amorphous HfO2 with 6.7 OH per nm², reaction O-[C3H9Si]* + GaMe3 → O-GaMe2* + [C3H9Si]Me (GaMe3 = trimethylgallium) at a full inhibitor layer of (dimethylamino)trimethylsilane (bound by SiMe3(NMe2) + H* → SiC3H9* + C2H7N; 2.5 per nm²), less one molecule per cell,, 1.19 nm² cell / r2SCAN+rVV10 (remark: one patch of a glass that a learned potential made) / transition-state Bader charge of the reacting O atom: -1.45 e / transition-state Bader charge of the reacting Si atom: 2.92 e / transition-state Bader charge of the reacting Ga atom: 1.46 e / transition-state Bader charge of the reacting C atom: -0.67 e